{"formula": "rhombohedral perovskite BiAlO3", "xc": "r2SCANh", "calculated smallest direct band-gap energy E_g,dir [eV]": 4.21, "ρ_calc [g cm⁻³]": 8.53, "formation energy with respect to competing phases [meV/atom]": 59, "measured": "density 8.201 g/cm³ (perovskite, from unit-cell volume)"}
{"formula": "KGd3MgHfO8", "sg": "P-421m", "xc": "HSE06", "calculated smallest direct band-gap energy E_g,dir [eV]": 5.06}
{"formula": "tetragonal cesium barium calcium hydride (Cs4BaCaH8)", "sg": "P4/nmm, #129", "xc": "r2SCAN", "calculated smallest direct band-gap energy E_g,dir [eV]": 2.41}
{"formula": "orthorhombic zinc gallium tin antimonide (ZnGaSnSb3)", "sg": "Imm2, #44", "xc": "HSE06", "calculated smallest direct band-gap energy E_g,dir [eV]": 0.32, "calculated band gap with SOC [eV]": 0.12}
{"formula": "monoclinic sodium bismuth vanadium oxide (NaBiV2O8)", "sg": "C2/m, #12", "xc": "r2SCAN+U", "calculated smallest direct band-gap energy E_g,dir [eV]": 2.11}
{"formula": "monoclinic magnesium zinc platinum oxide (Mg3Zn5Pt4O16)", "sg": "P2, #3", "xc": "HSE06", "calculated smallest direct band-gap energy E_g,dir [eV]": 3.58, "calculated band gap with SOC [eV]": 3.54, "ρ_calc [g cm⁻³]": 7.75, "formation energy with respect to competing phases [meV/atom]": -6}
{"formula": "zircon-type thorium germanate", "xc": "HSE06", "calculated smallest direct band-gap energy E_g,dir [eV]": 6.01, "ρ_calc [g cm⁻³]": 7.13, "measured": "density 7.16 g/cm³ (zircon (β), X-ray density)"}
{"formula": "triclinic Ca7Mn8Si17O48", "sg": "P1, #1", "xc": "r2SCAN+U", "calculated smallest direct band-gap energy E_g,dir [eV]": 3.16}